DFT results

1. Heusler SnMnRh₂: PBE+D3 site-resolved spin magnetic moment of Rh 0.00 μ_B, site-resolved spin magnetic moment of Mn 3.69 μ_B
2. pyrite-type rhodium diselenide: LAK site-resolved spin magnetic moment of Rh 0.00 μ_B